r2SCAN predicts that sp²-bonded a-BN with one extra Rh atom (q = -1, average of the lowest-energy sites of the cells) (remark: this method missed its lab check; the glass is a bond-switching model) has a nearest-neighbour distance from Rh of 1.99 angstrom.